{"formula": "BaCaBi", "sg": "I4/mmm", "xc": "r²SCAN+rVV10", "ε″ (interband, 0.5 eV)": 3.8, "ε″ (interband, 0.75 eV)": 5.1, "ε″ (interband, 1 eV)": 6.1, "ε″ (interband, 1.25 eV)": 5.4, "ε″ (interband, 1.5 eV)": 5.5, "ε″ (interband, 2 eV)": 7.0}
{"formula": "Pd2Se3", "sg": "C2/m", "xc": "DFT-r2SCAN", "ε″ (interband, 0.5 eV)": 52, "ε″ (interband, 0.75 eV)": 38, "ε″ (interband, 1 eV)": 36, "ε″ (interband, 1.25 eV)": 32, "ε″ (interband, 1.5 eV)": 29, "ε″ (interband, 2 eV)": 23}
{"formula": "NbMo4Cr", "sg": "P4/mmm", "xc": "DFT-r2SCAN", "ε″ (interband, 3 eV)": 24, "ε″ (interband, 5 eV)": 19}
{"formula": "Ba2NiAu", "sg": "Amm2", "xc": "DFT-r2SCAN", "ε″ (interband, 3 eV)": 5.7, "ε″ (interband, 5 eV)": 3.9}
{"formula": "Mg2Fe3Ge", "sg": "P63/mmc", "xc": "DFT-r2SCAN", "ε″ (interband, 0.5 eV)": 44, "ε″ (interband, 0.75 eV)": 36, "ε″ (interband, 1 eV)": 41, "ε″ (interband, 1.25 eV)": 25, "ε″ (interband, 1.5 eV)": 23, "ε″ (interband, 2 eV)": 26}
{"formula": "Zr6FeZn2", "sg": "P-62m", "xc": "DFT-r2SCAN", "ε″ (interband, 3 eV)": 15, "ε″ (interband, 5 eV)": 8.7}
{"formula": "Sc7Sn3N2", "sg": "I4/mmm", "xc": "DFT-r2SCAN", "ε″ (interband, 0.5 eV)": 42, "ε″ (interband, 0.75 eV)": 18, "ε″ (interband, 1 eV)": 20, "ε″ (interband, 1.25 eV)": 21, "ε″ (interband, 1.5 eV)": 15, "ε″ (interband, 2 eV)": 16}
{"formula": "HfPt5Zn4", "sg": "P4/mmm", "xc": "DFT-r2SCAN", "ε″ (interband, 3 eV)": 8.8, "ε″ (interband, 5 eV)": 8.6}
{"formula": "ordered Hf0.5Zr0.5Sn2", "sg": "Amm2", "xc": "DFT-r2SCAN", "ε″ (interband, 0.5 eV)": 53, "ε″ (interband, 0.75 eV)": 41, "ε″ (interband, 1 eV)": 31, "ε″ (interband, 1.25 eV)": 31, "ε″ (interband, 1.5 eV)": 29, "ε″ (interband, 2 eV)": 26}
{"formula": "Sr3Mg9Zn2", "sg": "Immm", "xc": "DFT-r2SCAN", "ε″ (interband, 3 eV)": 5.3, "ε″ (interband, 5 eV)": 1.9}
{"formula": "ScTi3Rh12", "sg": "P4/mmm", "xc": "DFT-r2SCAN", "ε″ (interband, 0.5 eV)": 48, "ε″ (interband, 0.75 eV)": 38, "ε″ (interband, 1 eV)": 67, "ε″ (interband, 1.25 eV)": 52, "ε″ (interband, 1.5 eV)": 45, "ε″ (interband, 2 eV)": 37}
{"formula": "UNiGa5", "sg": "P4/mmm", "xc": "DFT-r2SCAN", "ε″ (interband, 3 eV)": 19, "ε″ (interband, 5 eV)": 10}
{"formula": "La2AgAu3", "sg": "Fmmm", "xc": "DFT-r2SCAN", "ε″ (interband, 0.5 eV)": 55, "ε″ (interband, 0.75 eV)": 44, "ε″ (interband, 1 eV)": 34, "ε″ (interband, 1.25 eV)": 29, "ε″ (interband, 1.5 eV)": 22, "ε″ (interband, 2 eV)": 7.2}
{"formula": "ZrPd3In2", "sg": "P-3m1", "xc": "DFT-r2SCAN", "ε″ (interband, 3 eV)": 13, "ε″ (interband, 5 eV)": 9.6}
{"formula": "Ca2Fe2O7", "sg": "Fd-3m", "xc": "r²SCAN+U", "ε″ (interband, 3 eV)": 11, "ε″ (interband, 5 eV)": 1.8}
{"formula": "Y3Cu2Ge4", "sg": "C2/m", "xc": "DFT-r2SCAN", "ε″ (interband, 0.5 eV)": 31, "ε″ (interband, 0.75 eV)": 21, "ε″ (interband, 1 eV)": 25, "ε″ (interband, 1.25 eV)": 23, "ε″ (interband, 1.5 eV)": 20, "ε″ (interband, 2 eV)": 19}
{"formula": "ScZr3C2", "sg": "P-3m1", "xc": "DFT-r2SCAN", "ε″ (interband, 3 eV)": 12, "ε″ (interband, 5 eV)": 8.8}
{"formula": "La2NiPdSb2", "sg": "P-6m2", "xc": "DFT-r2SCAN", "ε″ (interband, 3 eV)": 11, "ε″ (interband, 5 eV)": 10}
{"formula": "ScCu2Al", "sg": "Fm-3m", "xc": "DFT-r2SCAN", "ε″ (interband, 0.5 eV)": 17, "ε″ (interband, 0.75 eV)": 14, "ε″ (interband, 1 eV)": 21, "ε″ (interband, 1.25 eV)": 29, "ε″ (interband, 1.5 eV)": 24, "ε″ (interband, 2 eV)": 15}
{"formula": "Sr2Pt4InGe3", "sg": "P-4m2", "xc": "DFT-r2SCAN", "ε″ (interband, 0.5 eV)": 74, "ε″ (interband, 0.75 eV)": 48, "ε″ (interband, 1 eV)": 39, "ε″ (interband, 1.25 eV)": 23, "ε″ (interband, 1.5 eV)": 17, "ε″ (interband, 2 eV)": 15}
{"formula": "Pd15AlSn4", "sg": "P4/mmm", "xc": "DFT-r2SCAN", "ε″ (interband, 0.5 eV)": 43, "ε″ (interband, 0.75 eV)": 37, "ε″ (interband, 1 eV)": 37, "ε″ (interband, 1.25 eV)": 51, "ε″ (interband, 1.5 eV)": 48, "ε″ (interband, 2 eV)": 33}
{"formula": "TiNbP", "sg": "Pnma", "xc": "DFT-r2SCAN", "ε″ (interband, 0.5 eV)": 64, "ε″ (interband, 0.75 eV)": 43, "ε″ (interband, 1 eV)": 34, "ε″ (interband, 1.25 eV)": 29, "ε″ (interband, 1.5 eV)": 29, "ε″ (interband, 2 eV)": 26}
{"formula": "Ta3Al2", "sg": "P4132", "xc": "DFT-r2SCAN", "ε″ (interband, 0.5 eV)": 69, "ε″ (interband, 0.75 eV)": 39, "ε″ (interband, 1 eV)": 35, "ε″ (interband, 1.25 eV)": 34, "ε″ (interband, 1.5 eV)": 32, "ε″ (interband, 2 eV)": 29}
{"formula": "Zr3NbBi", "sg": "C2/m", "xc": "DFT-r2SCAN", "ε″ (interband, 0.5 eV)": 61, "ε″ (interband, 0.75 eV)": 47, "ε″ (interband, 1 eV)": 40, "ε″ (interband, 1.25 eV)": 35, "ε″ (interband, 1.5 eV)": 30, "ε″ (interband, 2 eV)": 25}
{"formula": "cubic Laves phase HfCo2", "xc": "DFT-r2SCAN", "ε″ (interband, 0.5 eV)": 50, "ε″ (interband, 0.75 eV)": 50, "ε″ (interband, 1 eV)": 49, "ε″ (interband, 1.25 eV)": 42, "ε″ (interband, 1.5 eV)": 37, "ε″ (interband, 2 eV)": 35}
{"formula": "VW4Mo4", "sg": "Fmmm", "xc": "DFT-r2SCAN", "ε″ (interband, 3 eV)": 21, "ε″ (interband, 5 eV)": 26}
{"formula": "TmAgSn", "sg": "P-62m", "xc": "DFT-r2SCAN", "ε″ (interband, 3 eV)": 19, "ε″ (interband, 5 eV)": 7.0}
{"formula": "Ba4LaS5", "sg": "I4/m", "xc": "r²SCAN+rVV10", "ε″ (interband, 0.5 eV)": 1.8, "ε″ (interband, 0.75 eV)": 0.61, "ε″ (interband, 1 eV)": 0.26, "ε″ (interband, 1.25 eV)": 0.36, "ε″ (interband, 1.5 eV)": 0.88, "ε″ (interband, 2 eV)": 0.12}
{"formula": "Ba2Zn4Ga3Sn", "sg": "P-4m2", "xc": "DFT-r2SCAN", "ε″ (interband, 0.5 eV)": 47, "ε″ (interband, 0.75 eV)": 29, "ε″ (interband, 1 eV)": 20, "ε″ (interband, 1.25 eV)": 16, "ε″ (interband, 1.5 eV)": 18, "ε″ (interband, 2 eV)": 18}
{"formula": "Sr2Ir4ZnGa3", "sg": "P-4m2", "xc": "DFT-r2SCAN", "ε″ (interband, 3 eV)": 13, "ε″ (interband, 5 eV)": 4.8}
{"formula": "CaCu2Ge", "sg": "P63/mmc", "xc": "DFT-r2SCAN", "ε″ (interband, 0.5 eV)": 31, "ε″ (interband, 0.75 eV)": 19, "ε″ (interband, 1 eV)": 11, "ε″ (interband, 1.25 eV)": 12, "ε″ (interband, 1.5 eV)": 13, "ε″ (interband, 2 eV)": 12}
{"formula": "La4SbTe7", "sg": "P-4m2", "xc": "r²SCAN+rVV10", "ε″ (interband, 3 eV)": 9.7, "ε″ (interband, 5 eV)": 11}